electron-attachment-induced cleavage of vapor-phase SnCl3(NiPr2) into neutral SnCl2(NiPr2) and the atomic chlorine anion
functional: ωB97M-V//ωB97X-D3(BJ)
remark: not checked against measurements
thermochemical threshold at 0 K: -0.23 eV

Al(Me-amd)(CH3) adsorbed on Al/Sc-terminated Al3Sc(111), Me-amd: N,N'-dimethylacetamidinate
functional: rev-vdW-DF2
remark: this method missed its lab check
formation energy relative to Al(s), CH4(g), NH3(g) and H2(g): 2.78 eV

fcc copper, Zn–vacancy pair moving on the Cu sublattice, path: the lowest for long-range travel
functional: RPBE
remark: a rival form or path lies close; the same calculation in PBEsol missed its lab check
lowest eigenvalue of the saddle-point elastic dipole tensor relative to the orientation-averaged ground state (positive for lattice expansion): -0.6 eV
intermediate principal component of the activation elastic dipole, saddle point minus orientation-averaged ground state (positive if it expands the crystal): -0.1 eV
largest eigenvalue of ΔPij = Pij(saddle) − ⟨Pij(ground state)⟩ averaged over orientations (positive for lattice expansion): 5.1 eV

substrate-free HfO2 film with a thickness of 8 cation layers, cut parallel to the (011) plane of the polar Pca21 crystal, polar axis c, with 3 HCl taken up on each face per 37 Å² cell
functional: LDA on r2SCAN+rVV10 geometries
remark: not checked against measurements; includes the effect of the field from its faces' net charge; it may have no barrier to the lower form; rough, as the bare film leaves this phase; only metastable
binding energy per adsorbed HCl relative to the pristine film (negative for favorable binding): -1.460 eV

MoO2(NH2)* decomposition to MoO(NH2)* + O* over Mo/N-terminated β-Mo2N(001)
functional: harmonic transition-state theory on RPBE//rev-vdW-DF2
decadic logarithm of the forward rate coefficient in s⁻¹ at 200 °C: 2.2
decadic logarithm of the forward rate coefficient in s⁻¹ at 300 °C: 4.1
decadic logarithm of the forward rate coefficient in s⁻¹ at 400 °C: 5.5
log10 of the backward rate constant in site⁻¹ s⁻¹ at 300 °C and unit coverages: 8.0

scandium digermanide in Cmcm, r2SCAN structure, axes c < a < b
functional: HSE06 + Boltzmann transport with a constant relaxation time
remark: the same calculation in r2SCAN missed its lab check on Hall coefficients for a constant mean free path; a component's sign depends on the scattering that is assumed; so anisotropic that a polycrystal's value can lie far from the mean
initial slope dρ_H/dB of the ordinary Hall resistivity for B ∥ a at 295 K (negative if electron-like): 0.284 ×10⁻¹⁰ m³/C
normal Hall coefficient at 295 K (low field along b, negative for n-type conduction): -0.248 ×10⁻¹⁰ m³/C
low-field ordinary Hall coefficient RH at 295 K for B ∥ c: 1.48 ×10⁻¹⁰ m³/C
direction-averaged ordinary low-field Hall coefficient RH at 295 K (negative for electrons): 0.507 ×10⁻¹⁰ m³/C

gaseous NiCp(allyl), name: (allyl)(cyclopentadienyl)nickel
functional: binary-encounter-Bethe (BEB) theory on Hartree-Fock orbitals with an ωB97M-V threshold
remark: not checked against measurements; its ionization threshold is unsure; Hartree-Fock's electronic state may differ from DFT's
total electron impact ionisation cross-section at 50 eV: 18.3 Å²
total electron impact ionisation cross-section at 70 eV: 19.8 Å²
total electron impact ionisation cross-section at 100 eV: 19.8 Å²
total electron impact ionisation cross-section at 200 eV: 16.5 Å²
total electron impact ionisation cross-section at 500 eV: 10.2 Å²
total electron impact ionisation cross-section at 1000 eV: 6.34 Å²

C in Fd-3m, Te on C's site, charge +2, no free-carrier scattering, 1e20 defects/cm³
functional: PBEsol (partly with r2SCAN force constants) + T-matrix and Boltzmann transport
remark: the same calculation in r2SCAN missed its lab check on dopants that give free carriers; from a small supercell, whose images affect the defect strongly
LTC at 300 K with the defect modelled solely by its mass difference ΔM: 521 W m⁻¹ K⁻¹
LTC at 300 K with the defect modelled solely by changes in interatomic force constants: 924 W m⁻¹ K⁻¹